Calculated properties

formula; space group; case; functional; DOS within ~0.2 eV of E_F [states/eV per atom]; ΔE vs. the undeformed cell [meV/atom]; uniaxial stress σ (positive in tension) [GPa]
tetragonal HfNi2Si2; I4/mmm; under uniaxial strain of +1% in the [110] direction; DFT (PBEsol); 0.511; 0.710; 1.889